{"formula": "HfO2", "sg": "Pca21", "case": "N on O's site next to N on O's site, charge +1, spin 1/2, on the O site with 3 Hf at a mean 2.10 Å and the O site with 3 Hf at a mean 2.10 Å, about C1 symmetry, nucleus: O with 4 Hf at 2.14 to 2.25 Å, 3.0 Å from the atom with the most spin", "xc": "HSE06", "remark": "the electron may be partly the host's own", "¹⁷O principal hyperfine coupling constant (smallest in magnitude) [MHz]": -2.86, "¹⁷O principal hyperfine coupling constant (middle by magnitude) [MHz]": -2.87, "¹⁷O A-tensor eigenvalue of largest magnitude [MHz]": -6.60, "core spin-polarisation contribution to A_iso(¹⁷O) [MHz]": 0.78}
{"formula": "monoclinic ZrO2", "sg": "P21/c", "case": "Si on Zr's site next to Si on Zr's site, charge -1, spin 1/2, about C1 symmetry, nucleus: O with 1 Si at 1.81 Å and 3 Zr at 2.19 to 2.29 Å, 2.21 Å from the atom with the most spin", "xc": "HSE06", "remark": "this charge is never the stable one", "¹⁷O principal hyperfine coupling constant (smallest in magnitude) [MHz]": -0.24, "¹⁷O principal hyperfine coupling constant (middle by magnitude) [MHz]": -1.84, "¹⁷O A-tensor eigenvalue of largest magnitude [MHz]": -9.56, "core spin-polarisation contribution to A_iso(¹⁷O) [MHz]": 0.27}
{"formula": "α-Al2O3", "case": "substitutional magnesium on the aluminum site neighboring substitutional hafnium on the aluminum site, charge -1, spin 1/2, about C3 symmetry, nucleus: O with 4 Al at 1.86 to 1.98 Å, 3.37 Å from the atom with the most spin, mean of 3 alike", "xc": "HSE06", "¹⁷O principal hyperfine coupling constant (smallest in magnitude) [MHz]": -16.6, "¹⁷O principal hyperfine coupling constant (middle by magnitude) [MHz]": -16.6, "¹⁷O A-tensor eigenvalue of largest magnitude [MHz]": -21.1, "core spin-polarisation contribution to A_iso(¹⁷O) [MHz]": 0.69}
{"formula": "B1 MgO", "case": "vacancy on the magnesium sublattice neighboring substitutional lithium on the magnesium site, charge -1, spin 1, about C2v symmetry, nucleus: O with 5 Mg at 1.99 to 2.06 Å, 3.04 Å from the atom with the most spin, mean of 2 alike", "xc": "HSE06", "¹⁷O principal hyperfine coupling constant (smallest in magnitude) [MHz]": 0.78, "¹⁷O principal hyperfine coupling constant (middle by magnitude) [MHz]": 0.87, "¹⁷O A-tensor eigenvalue of largest magnitude [MHz]": -4.45, "core spin-polarisation contribution to A_iso(¹⁷O) [MHz]": 1.35}
{"formula": "HfZrO4", "sg": "Pc, #7", "case": "substitutional silicon on the hafnium site neighboring substitutional aluminum on the zirconium site, polar orthorhombic phase, Hf and Zr in alternate (001) planes, charge 0, spin 1/2, about C1 symmetry, nucleus: O with 2 Hf at 2.00 to 2.21 Å and 1 Zr at 2.14 Å, 2.87 Å from the atom with the most spin", "xc": "HSE06", "remark": "a lower, rearranged state exists", "¹⁷O principal hyperfine coupling constant (smallest in magnitude) [MHz]": -0.64, "¹⁷O principal hyperfine coupling constant (middle by magnitude) [MHz]": -0.72, "¹⁷O A-tensor eigenvalue of largest magnitude [MHz]": -13.0, "core spin-polarisation contribution to A_iso(¹⁷O) [MHz]": 3.25}